DFT results

Crystal & Space group & System & Theory & Remark & Cl 2p core-level shift with respect to Cl_O in the +1 charge state [eV] \\
\hline
monoclinic ZrO2 & P21/c & Cl on O's site next to a vacancy of O, charge +1, on the O site with 3 Zr at 2.05 to 2.16 Å, atom: Cl with 4 Zr at 2.48 to 2.72 Å and 7 O at 2.58 to 3.06 Å, part of the defect & PBEsol ΔSCF on r²SCAN geometries & such values missed their lab check, which had only other elements & 0.12 \\